Calculated properties

Compound  Space group  Theory  Calculated G0W0+SOC direct band gap [eV]  Calculated offset of the smallest direct gap above the band gap in G0W0 with SOC [eV]
InLiSe2  No. 33  G0W0@r2SCAN (with r2SCAN's spin-orbit coupling added)  3.05  0.00
InKTe2  No. 140  G0W0@r2SCAN (with r2SCAN's spin-orbit coupling added)  2.40  0.36
CaO6PbTi2  No. 26  G0W0@r2SCAN (with r2SCAN's spin-orbit coupling added)  3.96  0.17
CaGeSr  No. 62  G0W0@r2SCAN (with r2SCAN's spin-orbit coupling added)  1.03  0.02
O6Si2Zr  No. 15  G0W0@r2SCAN (with r2SCAN's spin-orbit coupling added)  8.43  0.14
ZnAlAsSe  R3m  G0W0@r2SCAN (with r2SCAN's spin-orbit coupling added)  2.75  0.00
KLaTe2  No. 166  G0W0@r2SCAN (with r2SCAN's spin-orbit coupling added)  3.18  0.70
La3BiO6  R-3  G0W0@r2SCAN (with r2SCAN's spin-orbit coupling added)  4.21  0.06